Calculated properties

compound, symmetry, case, theory, remark, result
V6Ti2Zr, C2/m, at 10 GPa, DFT-PBEsol, -, a-axis length 9.150 Å; cell length b 4.272 Å; c-axis lattice parameter 6.561 Å; density 6.597 g/cm3; average nearest-neighbor distance 2.495 Å; d_min(Ti–first shell) 2.504 Å
In5FeYb, P4/mmm, -, DFT-PBEsol, not the ground state, mean atomic volume 21.8 Å³ per atom
Al4CdSb4Se, R3m, -2.4% uniaxial strain along [11-20], DFT (LDA), -, calculated lowest direct bandgap 0.635 eV
Cs2IrCl2Br4, I4/mmm, -, DFT-HSE06, doubtful, calculated bandgap energy 0.87 eV